Calculated properties

Compound & Space group & System & Theory & Remark & Result \\
\hline
Zr monomer on Hf(0001) & - & - & transition-state theory on RPBE with PBEsol's prefactor & the same calculation in r2SCAN+rVV10 missed its lab check on barriers; the slab's magnetism may be an artefact; only a scale, as the barrier is under 3 kT & single-path hopping rate in the most favorable direction at 25 °C 1.4e+11 s⁻¹; single-path hopping rate in the most favorable direction at 100 °C 2.3e+11 s⁻¹; single-path hopping rate in the most favorable direction at 250 °C 3.9e+11 s⁻¹; single-path hopping rate in the most favorable direction at 400 °C 5.2e+11 s⁻¹ \\
ZnTe (zinc telluride) & No. 216 & zinc–tellurium divacancy (VZn–VTe), most stable geometry for each charge state & DD-r²SCAN & not checked against measurements & V$_{rel}$ (q = -2, E$_{F}$ = VBM) -32.0 Å^3; defect relaxation volume in charge state -2 at E$_{F}$ = E$_{CBM}$ -65.8 Å^3; lowest (most negative or least positive) strain derivative of the formation energy among defect orientations, (001) biaxial tension, charge state -2, Fermi level at the valence band maximum 68 meV/%; largest (most positive) strain derivative of the formation energy among defect orientations, (001) biaxial tension, charge state -2, Fermi level at the valence band maximum 141 meV/%; strain sensitivity of the defect formation energy under [110] uniaxial tensile stress, signed minimum over orientations (q = -2, Fermi level at VBM) 29 meV/%; max. dE_f/dε over orientations (uniaxial stress ∥ [110], tensile ε > 0, q = -2, E$_{F}$ = E$_{VBM}$) 103 meV/% \\
substitutional N on the O site in amorphous In-Zn-O (In:Zn = 1:2) & - & host O site with Zn/In/In/Zn neighbours originally at 1.94/2.17/2.17/2.32 Å & HISS & a learned potential made the glass; not checked against measurements, and a related check on crystals missed; one site in one model; includes a lasting rearrangement of the glass & (+/-) thermodynamic transition level below the conduction band edge 1.07 eV; (+/-) thermodynamic transition level above the valence band edge 1.93 eV \\
Ru & P63/mmc & F-N pair (F off-centre on a vacant Ru site and interstitial N), 96-site supercell & PBEsol on rescaled r²SCAN geometries & not checked against measurements; may include binding to the vacancy beside F; the interaction reaches far, so further shells and periodic images may matter & maximum binding energy among the configurations examined (attraction positive) 1.302 eV \\
low quartz (silica) & - & F–Al defect pair ($\mathrm{F_{i}}$–$\mathrm{Al_{Si}}$), total magnetic moment 1 μB for q = +1 and 0 μB for q = 0 & DD-r²SCAN & the same atoms are lower as another defect; the carrier changes its orbital on the way; from an extrapolated curve; such barriers missed their lab check, and real ones can be far lower & ΔE$_{b}$ for hole capture, q = 0 (classical, from potential energy curves along the configuration coordinate) 0.01 eV \\
fluorine incorporated in place of oxygen in the amorphous InGaZnO$_{4}$ network & - & O site originally coordinated by Ga (1.86 Å), Zn (1.97 Å) and In (2.21 Å) & HISS & a learned potential made the glass; not checked against measurements; one site in one model; includes a lasting rearrangement of the glass & Fermi level, counted upwards from the conduction band minimum, at which the ion takes two electrons and parts into a neutral O vacancy and a distant ion (charge +1) 0.32 eV \\
vacant Ga site near the interface of Al$_{2}$O$_{3}$ on a GaAs(001) substrate with Ga termination & - & IF 1, upper cation-terminated (001) GaAs face against Al$_{2}$O$_{3}$, depth 0.8 Å in GaAs, NN: 2 As, 2 O & HSE & one site in one model; this method missed its lab check; includes rebonding & trap energy E$_{T}$ − E$_{v}$ in GaAs band-edge reference, vertical transition -2 → -1 0.21 eV; Franck-Condon shift in the final state of the -2 → -1 charge transition 1.01 eV; configuration-coordinate difference ΔQ between the -1 and -2 charge states 16.2 amu^½ Å \\
baddeleyite-type hafnium oxide & - & Si–Si defect pair (SiHf–SiHf), charge -1, spin 1/2, about C1 symmetry, nucleus: O with 1 Si at 1.68 Å and 2 Hf at 2.10 to 2.18 Å, 1.68 Å from the atom with the most spin & HSE & this charge is never the stable one & ¹⁷O HFC principal value A$_{ii}$ (lowest in magnitude) -39.7 MHz; ¹⁷O HFC principal value A$_{ii}$ (second largest in magnitude) -40.7 MHz; ¹⁷O HFC principal value A$_{ii}$ (greatest in magnitude) -69.1 MHz; core-polarization contribution to the ¹⁷O isotropic hyperfine coupling constant 6.90 MHz \\
the reaction HCOOH* → COOH* + H* on Ir(111) precovered with 7.8 Cl per nm² & - & 1.03 nm² cell & optB88-vdW//rev-vdW-DF2 & not checked against measurements; the layer rearranges into a higher form than its reference, and a lower one may exist; the search may have missed a lower arrangement of the layer & surface reaction energy ΔE, each adsorbate in its own cell -0.26 eV \\
NbN (niobium nitride) & No. 187 & solute Au atoms, chemical potentials bounded by the elemental phases or spontaneous vacancy formation, competing compounds not considered & r²SCAN & this method missed its lab check; this route is in doubt & Q (V_N mechanism, equilibrium, Nb-rich, from the most stable site) 7.48 eV; equilibrium activation energy for diffusion by the N vacancy mechanism, relative to its most stable site (N-rich limit) 15.46 eV \\
amorphous 4:1:1 indium-gallium-zinc oxide & - & In atom (with a share of the trapped electrons; neighbours O at 2.18, 2.21, 2.21, 2.25 and 2.36 Å; nearest metal In at 2.89 Å; 3.93 Å from the defect) at interstitial H (charge -1; as a hydroxyl; nearest metals In at 2.6 Å, In at 2.7 Å, In at 2.8 Å, Zn at 3.2 Å and In at 3.2 Å) & LAK on r²SCAN geometries & such values missed their lab check, which had only other elements; a learned potential made the glass; it may ionize in a larger cell; metals trap two of the electrons, and in HSE06 such forms are almost never as stable as charge +1 & ¹¹⁵In quadrupolar coupling constant C_Q 207 MHz; quadrupolar asymmetry parameter η$_{Q}$ 0.33 \\
hexagonal La2O3 & P-3m1 & N on O's site next to Si on La's site, charge -1, spin 1/2, on the O site with 4 La at a mean 2.39 Å, about C1 symmetry, nucleus: La with 7 O at 2.33 to 2.85 Å, 3.76 Å from the atom with the most spin & DD-PBE0 on HSE06 geometries & this charge is never the stable one; the cell is far too small for this state & atomic spin population (Voronoi partitioning) 0.117 electrons \\
amorphous 1:3:6 indium-gallium-zinc oxide & - & In atom (bonded to 5 O; 2.86 Å from the defect) at an O vacancy (charge +2; the missing O was bonded to 3 In and 1 Zn; nearest metals Zn at 2.4 Å, In at 2.4 Å, In at 2.5 Å, In at 2.7 Å and In at 2.9 Å) & r²SCAN & not checked against measurements; a learned potential made the glass; includes a lasting rearrangement of the glass; without the cell's charged background, about 0.2 eV higher per unit of positive charge; with the core hole its sign may differ & initial-state In 1s core-level binding energy shift relative to the In average in the defect-free film -0.02 eV; initial-state chemical shift of the In 1s XPS binding energy from the same atom's defect-free value 0.05 eV \\
bilayer of GaSe-type Ga2SSe (S-Ga-Ga-Se from the bottom) on GaSe in AbbA BaaB stacking & - & site letters run upward, cations lowercase and anions uppercase, layers constrained to equal in-plane lattice constants & optB86b-vdW & not checked against measurements & ΔV (top vacuum − bottom vacuum) 236.7 mV; wavenumber of the rigid-layer shear mode 13.3 cm-1; out-of-plane rigid-layer mode frequency 26.9 cm-1 \\
monoclinic ZrO2 & P21/c & C on O's site next to La on Zr's site, charge 0, spin 1/2, on the O site with 4 Zr at a mean 2.21 Å, about C1 symmetry, nucleus: O with 4 Zr at 2.20 to 2.24 Å, 2.72 Å from the atom with the most spin & PBEsol on HSE06 geometries & - & isotropic ¹⁷O hyperfine constant A$_{iso}$ -3.75 MHz; anisotropic ¹⁷O hyperfine coupling constant b (A∥ = a + 2b) -2.29 MHz; nuclear quadrupole coupling constant of ¹⁷O 0.66 MHz; atomic spin population (Voronoi partitioning) 0.014 electrons \\
YAl$_{3}$ & No. 194 & random distribution of yttrium vacancies, Y-site fraction 25%, overall site fraction 6.2/100 & r²SCAN on PBEsol geometries & a cell changed shape, which a film might not allow & N(E$_{F}$) 0.33 states/(eV atom) \\
carbon-bridged OSG (SiCOH) with bridging CH$_{2}$:O = 1:3 (model Si$_{32}$C$_{16}$O$_{48}$H$_{32}$) & - & reaction Si-O + CH3OH → Si-OCH3 + H-O of one molecule with one Si-O bond, local geometry of one 1.64 Å bond selected for low product-state energy: target Si linked to 3 O and 1 C, outgoing O to 2 Si with a bridging angle of 135° & r²SCAN+rVV10 & this method missed its lab check on reaction energies; the glass is a bond-switching model & overall reaction energy from the free gas molecule and guest-free glass to the product (negative if downhill) -0.27 eV \\
β-Ga$_{2}$O$_{3}$ (C2/m) with 8.33% Ta occupancy of the Ga sublattice (N_Ta = 3.2×10²¹ cm⁻³) & - & neutral impurity under periodic boundary conditions, site surrounded by 6 O, site-symmetry group m (C$_{s}$), cell held at the undoped r2SCAN lattice, without spin-orbit coupling & r²SCAN & not checked against measurements; dopant states pin the Fermi level, so the carrier count is an estimate & first moment of the minority-spin Ta d-derived conduction-band level, measured from the VBM 5.66 eV; bottom of the minority-spin tantalum d level in the conduction band above the valence band edge 5.28 eV; top of the minority-spin Ta d-derived conduction-band states, measured from the valence band maximum 6.17 eV; minority-spin Ta d-level occupancy in the CB 0.0 %; Ta character of the minority-spin Ta d resonance in the conduction band 68 % \\
a shorted capacitor of polar (Pca21) ZrO2 (001) between Ti-ended TiN(111) electrodes & - & 8 cation planes thick, rock-salt TiN strained to fit the film, abrupt single-domain model, polarization counted from cubic fluorite, with 1/2 H added for each outermost cation at its top interface, polarized toward the top interface, at the interface that the polarization points toward & r²SCAN+rVV10 & not checked against measurements; the film reconstructed here & maximum height of the film's O atoms above its outermost cation plane 1.53 angstrom \\
hexagonal germanium dioxide & - & P–Hf defect pair (PGe–HfGe), defect charge 0, electron spin 1/2, point symmetry ~C1 & DD-PBE0 on HSE06 geometries & this charge is never the stable one & net unpaired spin on all germanium atoms combined 0.57 electrons; net unpaired spin on all hafnium atoms combined 0.00 electrons; net unpaired spin on all oxygen atoms combined 0.43 electrons; net unpaired spin on all phosphorus atoms combined 0.00 electrons \\
amorphous In-Ga-Zn oxide (In:Ga:Zn = 1:3:2) & - & O atom (neighbours Ga at 1.89 Å (which has 4 O), Zn at 1.93 Å (3 O), Ga at 1.96 Å (5 O); 2.99 Å from the defect) at an O vacancy (charge 0; the missing O was bonded to 2 Ga and 1 Zn; nearest metals Ga at 1.5 Å, Ga at 1.6 Å, Zn at 1.9 Å, Ga at 3.5 Å and Zn at 3.5 Å) & r²SCAN with a full core hole & such values missed their lab check; a learned potential made the glass & shift in the O K-edge absorption threshold with respect to the same atom without the defect -0.69 eV; shift of the intensity-weighted mean energy of the O K-edge absorption vs. the same atom with the defect absent 0.10 eV \\
(10-10) surface of fluorinated wurtzite-type ZnO, 11.9 F atoms/nm² & - & ligand transfer F* + BCl3 → Cl* + BFCl2, which hands Cl to a top Zn atom (originally bonded to 4 F and 1 O), surface unit cell of 1.34 nm² & HSE06-D3(BJ)//r²SCAN+rVV10 & not checked against measurements; the surface is metastable, as it has a lower form & ΔE of the deepest bound state found vs. the separated reactants -2.07 eV; ΔE$_{rxn}$ from the most strongly bound state found to the separated products 0.89 eV \\
TaN & P-6m2 & cleavage through a sheet of O on N sites in the (10-10) plane, WC-type structure, 2.95 O per nm² or 1 per 4 primitive cells of the plane, neutral cell, cut between atomic planes 1.70 Å apart, with N outermost on one side and Ta on the other, with O on the relaxed surface after cleaving, on the side cut with N outermost & r²SCAN & r2SCAN probably overstates the clean faces' magnetism & partial charge on oxygen from Bader analysis -1.30 e; minimum O-Ta distance 2.192 angstrom; O height above the topmost host atom 0.01 angstrom \\
trigonal Te & P3121 & interstitial Ar, with the pure elements as reservoirs & rev-vdW-DF2 with HSE06 band edges & an unsure finite-size correction; a lower state may be missing; not converged with the cell's size; not checked against measurements & E$_{form}$ (E$_{F}$ at midgap) 2.41 eV; equilibrium charge state for a mid-gap Fermi level 0.00 e \\
wurtzite AlN with Mg on 8.33% of the cation sites and Sn on 8.33% of the cation sites & - & stress-free, one quasi-random Al40Mg4Sn4N48 cell, lowest unconstrained path found for polarization reversal in 48 formula units & GGA-PBEsol & not checked against measurements & energy barrier for polarization reversal 84.1 meV per formula unit \\
bare WC(0001), ending in W & - & ordered monolayer of the carboxylic acid C13H26O2 (R-COOH → RCOO* + ½ H2, R = dodecyl), 5.47 molecules per nm², 2 per cell & r²SCAN+rVV10 on rev-vdW-DF2 geometries & not checked against measurements & work function of the unfunctionalized surface 5.15 eV \\
corundum (alumina) & - & Ge–C defect pair (GeAl–CAl), charge -1, spin 1/2, about C3 symmetry, nucleus: Al with 6 O at 1.89 to 1.94 Å, 2.95 Å from the atom with the most spin & DD-PBE0 on HSE06 geometries & this charge is never the stable one & ²⁷Al C$_{Q}$ 0.90 MHz; atomic spin population (Voronoi partitioning) 0.012 electrons \\
polar o-phase (Pca21) ZrO$_{2}$ (001) film with 6 layers of metal ions and vacuum on both sides & - & polar axis: c, cell: 1x2 (53 Å²), adsorbates per cell: 2 each of OH⁻ (positive face) and H⁺ (negative face), dopants per cell: 1 Be on Zr sites (middle layers), O vacancies per cell: 1 & one-shot HSE06 on r²SCAN+rVV10 orbitals and geometries & not checked against measurements; sensitive to the arrangement of H; the k-mesh can miss a band edge & ionization energy (IE) of the surface toward which the polarization points 7.30 eV; ionization energy of the negative polar surface 7.94 eV; electron affinity χ of the positively poled surface 2.20 eV; EA of the negatively polarized surface 2.84 eV; theoretical band-gap energy (counting any surface states) 5.1 eV \\
SiC & F-43m & interstitial Na at the Si core of the Lomer edge dislocation, Burgers vector 1/2⟨110⟩, line along ⟨110⟩, glide plane (001), core structure: 5/7 ring, one defect per 12.3 Å of line & r²SCAN & the crystal between the cell's cores is strongly sheared & d$_{NN}$(Na), bulk, q = +1 1.99 angstrom; Lowdin charge of Na, bulk defect in charge state +1 0.80 e \\
Si(111) bearing one F per top Si atom, following adsorption of 3.5 F per nm² & - & reaction 1/2 F2(g) → F(surface), surface unit cell of 1.15 nm² & RPBE//r²SCAN+rVV10 & r2SCAN+rVV10 missed its lab check on metals; a rebuilt layer, which a real surface needn't reach & average reaction energy from zero to this coverage -3.38 eV; average ΔE of reaction over the coverage range from 1.7 per nm² to the present coverage -3.92 eV \\
N$_{2}$H$_{4}$(ad) → 2 NH$_{2}$(ad) on Mo(110) (N(CH$_{3}$)$_{2}$ precoverage: 4.5 nm⁻²) & - & 1.12 nm² surface supercell & RPBE//rev-vdW-DF2 & the layer rearranges into a higher form than its reference, and a lower one may exist; the barrier may be too high, as the path starts above the reactants' lowest state; the reactant is unbound in this method, so this means little & activation barrier relative to the adsorbed reactant 1.26 eV \\
amorphous In-Ga oxide (In:Ga = 3:1) & - & O atom (neighbours Ga at 1.93 Å (which has 6 O), Ga at 1.94 Å (5 O), In at 2.04 Å (5 O)), defect-free, quenched sample 5, 1 eV broadening, energy scale calibrated to ZnO's measured peak & r²SCAN with half a core hole & not checked against measurements; a learned potential made the glass & O K-edge σ$_{abs}$ at peak 1 of 2 1.25 Mb; σ$_{peak}$ (O K-edge, 2nd of 2 peaks) 0.86 Mb \\